| crystal | space group | case | functional | remark | result |
|---|---|---|---|---|---|
| monoclinic HfO2 | P21/c | S on O's site next to Sc on Hf's site, charge -1, on the O site with 3 Hf at 2.04 to 2.14 Å, atom: Sc with 6 O at 2.04 to 2.58 Å and 1 S at 2.35 Å, part of the defect | HSE06 ΔSCF on r2SCAN geometries | such values missed their lab check, which had only other elements | Sc 2p binding energy minus that of scandium substituting for hafnium in charge state -1 -0.55 eV |
| 4H-silicon carbide | P63mc, hexagonal | As_Si–Sc_Si complex, 4H polytype, charge 0, on the Si site with 4 C at 1.89 to 1.90 Å and the Si site with 4 C at 1.88 to 1.89 Å, atom: Sc with 4 C at 2.10 to 2.17 Å, part of the defect | HSE06 ΔSCF on r2SCAN geometries | such values missed their lab check, which had only other elements | Sc 2p binding energy minus that of scandium substituting for silicon in charge state -1 0.42 eV |
| wurtzite gallium(III) nitride | P63mc, hexagonal | Ca_Ga–Sc_Ga complex, charge -1, atom: Sc with 4 N at 2.00 to 2.09 Å, part of the defect | PBEsol ΔSCF on r2SCAN geometries | such values missed their lab check, which had only other elements | Sc 2p binding energy minus that of scandium substituting for gallium in charge state 0 -0.64 eV |
| bixbyite scandium(III) oxide | - | H_i–H_i complex, charge 0, atom: Sc with 6 O at 2.10 to 2.18 Å and 2 H at 2.22 to 2.28 Å, 2.2 Å from the defect | HSE06 ΔSCF on r2SCAN geometries | such values missed their lab check, which had only other elements | scandium 2p core-electron binding energy minus its value at the same site in the defect-free lattice 0.18 eV; Sc 2p core-level shift with respect to the site-averaged pristine bulk value 0.27 eV |